Simulation summary

bare Cu(111), reaction HfCp(NMe2)3 → C11H22HfN3* + H* (by C-H scission; HfCp(NMe2)3 = (cyclopentadienyl)tris(dimethylamido)hafnium) at a full inhibitor layer of (dimethylamino)dimethyl(octyl)silane (bound by SiMe2(nOct)(NMe2) → SiC12H28N* + ½ H2; 1.3 per nm²), less one molecule per cell,, 1.48 nm² cell
functional: r²SCAN+rVV10
remark: not checked against measurements
transition-state energy relative to the separated reactants: -0.72 eV
Ea from the adsorbed state: 0.71 eV
ΔE‡ shift of the TS level by the inhibitor (inhibited − uninhibited, best site on each): -0.07 eV
energy of the adsorbed products relative to the separated reactants: -1.02 eV

0.50 ML O/W(110) in the (2×1) phase (3-fold hollow sites), reaction Ru(tmm)(CO)3 → C7H5O3Ru* + H* (by C-H scission, on the surface's metal atoms; Ru(tmm)(CO)3 = tricarbonyl(trimethylenemethane)ruthenium), 1.13 nm² cell, gas at 10 Pa
functional: transition-state theory on optB88-vdW//r²SCAN+rVV10
remark: r2SCAN+rVV10 missed its lab check on sticking probabilities; a bond of the adsorbed molecule is much longer than in the gas; a lower, reacted state exists; a structure isn't fully relaxed; the saddle may be that of another motion
activation energy for reaction out of the adsorbed state from the Arrhenius equation at 250 °C: 0.85 eV
log10 k_fwd (k_fwd in s⁻¹, adsorbed reactant) at 250 °C: 6.5

clean TiN(100), reaction Y(MeCp)3 → Y(MeCp)2* + MeCp* (Y(MeCp)3 = tris(methylcyclopentadienyl)yttrium) at a full inhibitor layer of aniline (bound by aniline → C6H6N* + ½ H2; 4.5 per nm²), less one molecule per cell,, 1.78 nm² cell, gas at 10 Pa
functional: transition-state theory on optB88-vdW//r²SCAN+rVV10
remark: not checked against measurements; a surface atom is drawn up, over an unknown barrier; from a constrained structure, not a true saddle; the final products' energy is unknown; with estimated vibrations
base-10 logarithm of the per-site net rate in s⁻¹ at 150 °C, assuming no competing reactions: -75.6
base-10 logarithm of the per-site net rate in s⁻¹ at 250 °C, assuming no competing reactions: -61.6
base-10 logarithm of the per-site net rate in s⁻¹ at 350 °C, assuming no competing reactions: -52.1

amorphous HfO2 surface bearing 6.7 OH groups per nm², reaction Hf(NMe2)4 → HfC8H24N4(H)* (in which the surface's O-H bond parts, with what it took from the surface in brackets; Hf(NMe2)4 = tetrakis(dimethylamido)hafnium) at a full inhibitor layer of 1-hexyne (bound by BuCCH + OH* → C6H9* + H2O; 5.0 per nm²), 1.19 nm² cell, gas at 10 Pa
functional: transition-state theory on HSE06-D3(BJ)//r²SCAN+rVV10
remark: not checked against measurements; a higher saddle may lie on the way; an unconfirmed saddle; one patch of a glass that a learned potential made; the inhibitors move aside, over an unknown barrier; with estimated vibrations
activation energy for reaction out of the adsorbed state from the Arrhenius equation at 250 °C: 2.99 eV
log10 k_fwd (k_fwd in s⁻¹, adsorbed reactant) at 250 °C: -18.9
log₁₀ of the forward reaction rate per surface site (s⁻¹) at 250 °C, back reaction ignored: -30.3

bare ruthenium(0001), bis(cyclopentadienyl)nickel adsorbed on a full inhibitor layer of aniline (bound by aniline → C6H6N* + ½ H2; 1.9 per nm²), less one molecule per cell,, 1.57 nm² cell
functional: transition-state theory on r²SCAN+rVV10
remark: not checked against measurements; with estimated vibrations
Arrhenius activation energy Ea,des for desorption of the intact molecule, T = 250 °C: 3.47 eV
log10 of the desorption prefactor of the molecularly adsorbed species in s⁻¹ at 250 °C: 19.5
log10 of the first-order rate constant for molecular desorption in s⁻¹ at 150 °C: -21.8
log10 of the first-order rate constant for molecular desorption in s⁻¹ at 250 °C: -13.9
log10 of the first-order rate constant for molecular desorption in s⁻¹ at 350 °C: -8.5

amorphous SiO2 with 4.1 OH per nm², reaction O-[C3H9Si]* + Ni(dmap)2 → O-Ni(dmap)* + [C3H9Si]dmap (Ni(dmap)2 = bis(1-dimethylamino-2-propoxo)nickel) at a full inhibitor layer of (dimethylamino)trimethylsilane (bound by SiMe3(NMe2) + H* → SiC3H9* + C2H7N; 2.8 per nm²), 1.45 nm² cell
functional: rev-vdW-DF2//r²SCAN+rVV10
remark: not checked against measurements; a higher saddle may lie on the way; crowded by its periodic images; one patch of a glass that a learned potential made; the slab has a lower form
Ea from the adsorbed state: 2.94 eV

amorphous Al2O3 surface bearing 7.2 OH groups per nm², reaction [C8H17O3P]H* + MoCl5 → [C8H17O3P]MoCl4* + HCl at a full inhibitor layer of octylphosphonic acid (bound by OctPO3H2 → OctPO3H2*; 4.5 per nm²), less one molecule per cell,, 1.11 nm² cell, gas at 10 Pa
functional: transition-state theory on r²SCAN+rVV10
remark: not checked against measurements; a chelated product may be lower; from a constrained structure, not a true saddle; one patch of a glass that a learned potential made; the products lie above the transition state; the reference layer relaxed to a lower form; the separated products may be too high; the slab has a lower form; with estimated vibrations
base-10 logarithm of the per-site net rate in s⁻¹ at 250 °C, assuming no competing reactions: 4.1
base-10 logarithm of the per-site net rate in s⁻¹ at 400 °C, assuming no competing reactions: 3.3
base-10 logarithm of the per-site net rate in s⁻¹ at 550 °C, assuming no competing reactions: 2.3